Computed values

With HSE06 + SOC, we obtain for trigonal IrSF (P3m1) a undoped Seebeck coefficient with scattering by density of states (900 K) of 639 μV/K. Calculations on tetragonal Ca2Bi (I4/mmm) with r²SCAN+rVV10 (remark: may be too low, without LO-TO splitting) yield a highest phonon frequency of 241 cm-1. Calculations on monoclinic RbC4N5 (P2_1/c) with r2SCAN meta-GGA yield a rms displacement at 298 K (Rb, a) of 0.179 Å, a rms displacement at 298 K (Rb, b) of 0.156 Å, a rms displacement at 298 K (Rb, c) of 0.215 Å, a rms displacement at 298 K (C, a) of 0.174 Å, a rms displacement at 298 K (C, b) of 0.169 Å and a rms displacement at 298 K (C, c) of 0.199 Å. Calculations on triclinic V2Si4O11 (P-1) with r²SCAN+U yield a rms displacement along one axis at 298 K (V) of 0.070 Å, a rms displacement along one axis at 298 K (Si) of 0.069 Å and a rms displacement along one axis at 298 K (O) of 0.091 Å. Calculations on tetragonal trimagnesium diphosphide (P4_2/nmc) with r2SCAN meta-GGA yield an isochoric specific heat at 298 K of 0.815 J/(g K). With HSE06 hybrid DFT, we obtain for holes in Rb2NaHoF6 (I4/m) (remark: The holes are so heavy that they may hop rather than move in bands, which the calculation assumes) a highest power factor over relaxation time (300 K) of 24 ×10¹⁰ W/(m K² s), a highest power factor over relaxation time (600 K) of 24 ×10¹⁰ W/(m K² s) and a highest power factor over relaxation time (900 K) of 22 ×10¹⁰ W/(m K² s). Calculations on cubic ordered W0.25Mo0.75 (Fm-3m) with PBEsol + SOC yield an electron phonon coupling lambda of 0.38, a three lowest branches share of lambda of 24 %, a superconducting temperature of 0.28 K, a superconducting temperature anisotropic of 0.37 K, a superconducting temperature by McMillan's formula of 0.31 K and a superconducting temperature by Allen and Dynes formula of 0.32 K. With r2SCAN meta-GGA, we obtain for takedaite (tricalcium borate) (temp. 300 K) a lattice thermal conductivity (a) of 2.1 W/(m K), a lattice thermal conductivity (b) of 2.1 W/(m K) and a lattice thermal conductivity (c) of 2.0 W/(m K). Calculations on InSbS3 (C2/m) with r²SCAN+rVV10 (remark: has imaginary modes; without LO-TO splitting) yield a highest zone-center phonon frequency of 320 cm-1. With r2SCAN meta-GGA, we obtain for orthorhombic La3SbO4Cl4 (Pmm2) a rms displacement at 298 K (La, a) of 0.071 Å, a rms displacement at 298 K (La, b) of 0.074 Å, a rms displacement at 298 K (La, c) of 0.092 Å, a rms displacement at 298 K (Sb, a) of 0.112 Å, a rms displacement at 298 K (Sb, b) of 0.072 Å and a rms displacement at 298 K (Sb, c) of 0.085 Å. Calculations on Cu2MnGaTe4 (I-42m) with r²SCAN+rVV10 yield a mean on site force constant (Cu) of 78 N/m, a mean on site force constant (Mn) of 103 N/m, a mean on site force constant (Ga) of 117 N/m and a mean on site force constant (Te) of 121 N/m. With r2SCAN meta-GGA, we obtain for tetragonal NiPdGe (P4/nmm) a phonon energy below which half of the resistivity at 77 K lies of 11 meV. With r2SCAN meta-GGA, we obtain for orthorhombic La2SiO4Se (Pbcm) an isochoric specific heat at 298 K of 0.341 J/(g K). Calculations on orthorhombic Cs2MnV2O6Br2 (Cmm2) with r²SCAN+U yield a mean phonon frequency (Cs) of 52 cm-1, a mean phonon frequency (Mn) of 150 cm-1, a mean phonon frequency (V) of 408 cm-1, a mean phonon frequency (O) of 416 cm-1 and a mean phonon frequency (Br) of 81 cm-1. With r2SCAN meta-GGA, we obtain for monoclinic AgGeTaO5 (C2/c) a theoretical least direct gap of 2.79 eV and a theoretical band gap with spin-orbit coupling of 2.62 eV. Calculations on holes in Cs2Pd3Se4 (Fmmm) with r²SCAN + SOC (remark: The undoped crystal's own electrons and holes change the coefficient by 10 μV/K or more up to 10¹⁸ per cm³ at 900 K, and the second set's often at heavier doping and lower temperature too. Those values hang on the gap, and on giving electrons and holes the same relaxation time. r2SCAN usually makes a gap too narrow. HSE06 gives these bands a gap of 1.80 eV) yield a highest power factor over relaxation time (300 K) of 12 ×10¹⁰ W/(m K² s), a highest power factor over relaxation time (600 K) of 16 ×10¹⁰ W/(m K² s) and a highest power factor over relaxation time (900 K) of 16 ×10¹⁰ W/(m K² s). Calculations on hexagonal SrNb4O11 (P6_322) with r2SCAN meta-GGA yield a volume of 13.2 Å³/atom. With r2SCAN meta-GGA, we obtain for orthorhombic Ca2AuN (Cmcm) a mean on site force constant (Ca) of 108 N/m, a mean on site force constant (Au) of 46 N/m and a mean on site force constant (N) of 112 N/m. Calculations on tetragonal BaSm2PdO5 (P4/mbm) (temp. 600 K) with r2SCAN meta-GGA yield a frequency below which heat is carried in 100 nm grains (50%) of 75 cm-1 and a frequency below which heat is carried in 100 nm grains (90%) of 380 cm-1. Calculations on orthorhombic BaSm2ZnO5 (Pnma) (temp. 300 K) with r2SCAN meta-GGA yield a frequency below which heat is carried in 100 nm grains (50%) of 56 cm-1 and a frequency below which heat is carried in 100 nm grains (90%) of 256 cm-1. Calculations on orthorhombic zinc diselenite (Pbcn) (temp. 300 K) with r2SCAN meta-GGA yield a frequency below which heat is carried in 100 nm grains (50%) of 55 cm-1 and a frequency below which heat is carried in 100 nm grains (90%) of 188 cm-1. Calculations on orthorhombic Sr4Ru3O10 (Cmce) with r2SCAN meta-GGA yield a net magnetic moment of 0.35 μB/atom. With r²SCAN+rVV10, we obtain for rhombohedral CaIn2P2 (R-3m) a mean phonon frequency (Ca) of 168 cm-1, a mean phonon frequency (In) of 116 cm-1 and a mean phonon frequency (P) of 258 cm-1. With HSE06 + SOC, we obtain for negative charge carriers (e⁻) in inverse perovskite Ca3SnO a Seebeck coefficient at 600 K (doping 1e+18 per cm³) of -160 μV/K, a Seebeck coefficient at 600 K (doping 1e+19 per cm³) of -226 μV/K and a Seebeck coefficient at 600 K (doping 1e+20 per cm³) of -94 μV/K.